{"compound": "magnetite (iron(II,III) oxide)", "space_group": "Fd-3m, #227", "system": "substitutional C on the O site, 1 in 16", "method": "DFT-r2SCAN", "length of lattice vector a [Å]": 8.410, "mean dopant–neighbour distance over the 4 closest atoms [Å]": 1.927, "lattice volume change on a per-atom basis [%]": -1.460}
{"compound": "2H-VS2", "space_group": "P63/mmc", "system": "Sc substituting for V, 1 in 8", "method": "vdW-DF-C09", "remark": "doubtful: it includes the strain energy of another functional's geometry", "substitutional energy [eV]": -0.2}
{"compound": "Au2Zn3Sn2", "space_group": "P63/mmc", "system": "Ga substituting for Sn, 1 in 12", "method": "DFT-PBEsol", "density of states within about 0.4 eV of the Fermi energy [states/eV per atom]": 0.317}
{"compound": "LiBaBiI6", "space_group": "P312, #149", "method": "DFT-HSE06", "calculated E_gap [eV]": 3.4}
{"compound": "Fe3Sn2Ge", "space_group": "P6/mmm, #191", "method": "DFT-r2SCAN", "remark": "not the ground state", "density of states within about 0.4 eV of the Fermi energy [states/eV per atom]": 0.533, "electron spin polarization in an energy window around EF [%]": -8.70, "maximum local spin moment [μB]": 2.546}
{"compound": "Nb2Ir2GaBi", "space_group": "Fdd2, #43", "system": "substitutional Fe on the Ir site, 1 in 8", "method": "DFT (LDA)", "remark": "doubtful: it includes the strain energy of another functional's geometry", "substitutional energy [eV]": 1.2}
{"compound": "RhCo3", "space_group": "P6_3/mmc, #194", "method": "DFT-HSE06", "remark": "doubtful: it includes the strain energy of another functional's geometry", "formation energy per atom [eV atom⁻¹]": 0.0}
{"compound": "Au4Ag2LiCd2", "space_group": "Cm", "method": "DFT (LDA)", "remark": "doubtful: it includes the strain energy of another functional's geometry", "mixing enthalpy with respect to C2/m Au4Ag2Li3 and C2/m Au4Ag2Cd3 [meV per atom]": -9.458}